DFT results

InGaZnO₄ with an amorphous structure, Ga atom (bonded to 4 O; 2.17 Å from the defect) at an O vacancy (charge +2; the missing O was bonded to 2 Ga and 1 Zn; nearest metals Zn at 1.8 Å, Ga at 2.2 Å, Ga at 2.3 Å, Zn at 2.9 Å and Zn at 3.4 Å) by r2SCAN meta-GGA (remark: such values missed their lab check; a learned potential made the glass) -> ⁷¹Ga quadrupolar coupling constant C_Q 8.2 MHz, asymmetry η_Q of the quadrupole coupling tensor 0.48